Simulation summary

- electron-attachment-induced cleavage of vapor-phase AlH(PH3) into neutral Al(PH3) and the atomic hydrogen anion: B2GP-PLYP-D3(BJ)//ωB97X-D3(BJ) (remark: not checked against measurements) reaction threshold energy from thermochemistry at 0 K 2.39 eV
- B in an interstice of the coincidence-type interphase boundary between (110)-oriented tetragonal MoSi2 and (0001)-oriented, Ta-terminated WC-type TaN, solute coverage 1 atom per 0.71 nm², 4:9 coincidence cell, 0.1° rotation, TaN strained 2.8% and 2.5%: DFT-r2SCAN (remark: this method missed its lab check; an idealized interface, with no sites tried inside the TaN; the host has moments that may be an artifact; the conductor would break within itself first) Rice-Wang embrittlement energy per solute atom, signed negative for embrittlers and positive for cohesion enhancers, solute ending up on the TaN fracture surface -0.65 eV, change in work of separation per unit area, solute on the TaN fracture surface -0.15 J/m2
- Ca-Si co-doped wurtzite GaN with 16.7% Ca and 16.7% Si on the cation sites, single-domain (0001) epitaxial film, -2% biaxial strain, alloy modeled by one Ga32Ca8Si8N48 SQS: DFT-PBEsol (remark: the same calculation in r2SCAN+rVV10 missed its lab check; functionals disagree widely) effective d33 of a film clamped by its substrate, along the film normal 1.30 pm/V
- In–O bond cleavage in In(OH)2(H2O)-OIn(OH)2(H2O) (In2O3 cluster model) by HF2⁻ and NH4⁺ in aqueous solution, explicit solvation by 3 extra waters, 1 molar etchant in preassociated form, bond from metal to entering group formed first: ωB97M-V/SMD//B3LYP-D4 (remark: this method missed its lab check; includes the metal's uptake of water; the metal may hold too few waters; forms with a further bridge, which can be much lower, were left out) ΔE_elec of the reactant complex vs. separated reactants -142.5 kJ mol⁻¹, electronic energy of the first transition state (In-F bond formation) relative to the separated reactants -142.8 kJ mol⁻¹, electronic energy change from separated reactants to the intermediate in which the metal has gained a ligand other than water and the bond is still intact -162.8 kJ mol⁻¹, ΔEel(separated reactants → product complex) -114.6 kJ mol⁻¹
- Zr5Sb3As (space group P6_3/mcm), r2SCAN lattice parameters and atomic positions: r²SCAN + SOC + Boltzmann transport with a constant mean free path (remark: the same calculation in r2SCAN missed its lab check; a component's sign depends on the scattering that is assumed) ordinary RH (B ∥ a, B → 0, 295 K) -5.27 ×10⁻¹⁰ m³/C, ordinary weak-field Hall coefficient at 295 K with the field along the c axis (negative for electron-like carriers) -1.15 ×10⁻¹⁰ m³/C, direction-averaged initial slope dρ_H/dB of the ordinary Hall resistivity at 295 K (negative if electron-like) -3.90 ×10⁻¹⁰ m³/C
- osmium (space group P6_3/mmc), substitutional Ru dopant: PBEsol on r²SCAN geometries (remark: not checked against measurements) dissolution energy of Ru, referenced to bulk Ru -0.04 eV
- the aqueous oxidation of the Si-H bond of Si(SiH3)(SnH3)(OH)-H (a cluster model of SiGeSn) by HO2⁻, 3 further explicit waters, etchant at 1 mol/L, multistep oxidation: ωB97M-V/C-PCM//B3LYP-D4 (remark: this method missed its lab check; probably too high, as this functional overestimates saddles with a long O-O bond) effective activation Gibbs energy at 25 °C (maximum rise above the lowest preceding minimum, reactants included) 76.9 kJ mol⁻¹, per-bond log10 TST rate (rate in s⁻¹) for 1 M etchant at T = 25 °C -0.7
- amorphous HfO2 with 6.7 OH per 100 Å² of surface, reaction O-H* + Ru(EtCp)2 → O-Ru(EtCp)* + EtCpH (Ru(EtCp)2 = bis(ethylcyclopentadienyl)ruthenium) at a full inhibitor layer of butylphosphonic acid (bound by BuPO3H2 + OH* → PC4H10O3* + H2O; 3.3 per nm²), less one molecule per cell,, lateral cell area: 1.19 nm²: ωB97M-V//r²SCAN+rVV10 (remark: not checked against measurements; one patch of a glass that a learned potential made) adsorbed-product state energy with respect to the isolated reactants 0.69 eV, overall energy change of reaction from isolated reactants to isolated products 1.23 eV
- aqueous conversion of [Zn(C2H3O2)(OH)(H2O)3] (trigonal bipyramidal, singlet, ligand bound by 1 carboxyl O) to [Zn(C2H3O2)(OH)(H2O)] (tetrahedral, singlet, ligand bound by 2 carboxyl O), balanced by liquid water; ligand, in any protonation state: acetate: ωB97M-V/SMD//B3LYP-D4 with no outer waters (remark: not checked against measurements) change in standard Gibbs free energy at 25 °C 4.8 kJ mol⁻¹
- formation of CH3C(O)CC(CH3)O* and H* from acac* on the Mo(110) slab, acac: acetylacetonate: harmonic transition-state theory on RPBE//rev-vdW-DF2 log10(k1/s⁻¹), forward step, T = 200 °C 8.3, log10(k1/s⁻¹), forward step, T = 300 °C 9.2, log10(k1/s⁻¹), forward step, T = 400 °C 9.8, log10(k_rev/s⁻¹) at 300 °C, per site at unit coverages 2.5
- one H2O molecule on free-standing monolayer h-BN with a ten-atom hole (two fused rings) whose 8 rim atoms each carry one H, the relaxed defect's two sides differ, and one is called the upper: r²SCAN+rVV10 (remark: the molecule can also react with the sheet) ZPE correction (permeation TS minus free-gas reference) 0.053 eV
- Cu2O(100) with bridging OH at an areal density of 5.6/nm², standing in for copper's native oxide, tricarbonyl(trimethylenemethane)ruthenium adsorbed on a full inhibitor layer of ethanol (bound by EtOH + OH* → C2H5O* + H2O; 5.6 per nm²), lateral cell area 1.43 nm², under 10 Pa of gas: transition-state theory on rev-vdW-DF2//r²SCAN+rVV10 (remark: not checked against measurements; with estimated vibrations) log10(θ) at adsorption-desorption equilibrium for the intact molecule, 250 °C, reactions ignored -11.2
- monoclinic zirconium oxide (space group P2_1/c), F atom occupying an O lattice site neighboring a Si atom occupying a Zr lattice site, global-minimum configuration found for each charge state: DFT-HSE06 (remark: not checked against measurements) ΔE^f (q = -1, EF = Ev, hydrostatic, ΔV/V0 = -1.5%) 155 meV, ΔE^f (q = -1, EF = Ev, hydrostatic, ΔV/V0 = +1.5%) -140 meV, E_form(ε_biax = -2%) − E_form(ε_biax = 0), (001) plane, q = -1, EF = EV 120 meV, E_form(ε_biax = +2%) − E_form(ε_biax = 0), (001) plane, q = -1, EF = EV -255 meV, formation energy change ΔE_form at the VBM for defect charge -1 (uniaxial stress ∥ [100], -1% strain) 96 meV, formation energy change ΔE_form at the VBM for defect charge -1 (uniaxial stress ∥ [100], +1% strain) -102 meV
- ThCr2Si2-type BaRu2As2, r2SCAN lattice parameters and atomic positions: DFT-HSE06 (ρ₀λ)_a, constant mean free path 28.5 ×10⁻¹⁶ Ω m², ρ₀λ product along c (constant mean free path approximation) 35.8 ×10⁻¹⁶ Ω m², product of bulk resistivity and electron mean free path ρ0λ (constant λ, conductivity averaged over directions) 30.6 ×10⁻¹⁶ Ω m²
- 1T-Nb2CS2 (space group P-3m1), r2SCAN lattice parameters and atomic positions: LAK + Boltzmann transport with a constant mean free path (remark: the same calculation in r2SCAN missed its lab check; without dispersion, so weakly bound layers or chains may lie too far apart; so anisotropic that a polycrystal's value can lie far from the mean; numerically unsure, as it hardly conducts in one direction) Hall carrier concentration nH at 295 K (from the magnitude of the mean RH) 1.29 ×10²² cm⁻³
- clean (0001) surface of the α polymorph of Al2O3, reaction SiMe3(NMe2) → SiMe3* + NMe2* (dissociative adsorption), 1.37 nm² slab cell: rev-vdW-DF2//r²SCAN+rVV10 (remark: not checked against measurements) energy of adsorption before reaction, with negative values for bound states -2.14 eV, product energy referenced to the separated reactants -1.15 eV, E_rxn at the most stable site found (product vs. separated reactants) -1.20 eV